{"formula": "amorphous Ga-Zn-O with Ga:Zn = 1:5", "case": "Ga atom (neighbours O at 1.81, 1.82, 1.88 and 1.90 Å; nearest metal Zn at 2.83 Å; 3.18 Å from the defect) at an O vacancy (charge +1; the missing O was bonded to 1 Ga and 3 Zn; nearest metals Ga at 1.7 Å, Zn at 2.0 Å, Zn at 2.6 Å, Zn at 2.8 Å and Ga at 3.2 Å)", "xc": "HSE06 on r²SCAN geometries", "remark": "a learned potential made the glass; this form is never the stable one in HSE06", "integrated s spin density within the atom's PAW sphere [electrons]": -0.001, "p-orbital spin population in the atom's PAW sphere [electrons]": -0.002, "l = 2 spin population in the atom's PAW augmentation sphere [electrons]": 0.001}
{"formula": "amorphous In-Ga-Zn-O (In:Ga:Zn = 1:1:2)", "case": "O atom (neighbours Ga at 1.82 Å (which has 3 O), Zn at 1.87 Å (4 O), Zn at 1.95 Å (4 O); 3.23 Å from the defect) at an O vacancy with one H 3.4 Å away (charge 0; as H on metal; the missing O was bonded to 1 Ga and 3 Zn; the metals nearest to the vacant site are Zn at 1.8 Å, Ga at 1.8 Å, Zn at 2.9 Å, Zn at 3.4 Å and Zn at 3.4 Å)", "xc": "LAK on r²SCAN geometries", "remark": "a learned potential made the glass; this form is never the stable one in HSE06", "integrated s spin density within the atom's PAW sphere [electrons]": 0.006, "p-orbital spin population in the atom's PAW sphere [electrons]": 0.091}